DFT results

Ti3Ru2Ir [I4/mmm], +2.4% isotropic strain within the (001) plane by DFT-r2SCAN => lattice constant a 4.456 Å, lattice constant c 18.13 Å, density 9.928 g/cm³, mean distance to the nearest neighbour 2.685 Å, shortest distance from Ti to its first shell of neighbours 2.682 Å, longest distance from Ti to its first shell of neighbours 3.151 Å